Crystal	Symmetry	Functional	Anisotropy constant K [MJ/m³]	E_MAE [meV per magnetic atom]
TiMnBi2O6	Pm, monoclinic	r2SCAN+SOC	0.46	0.42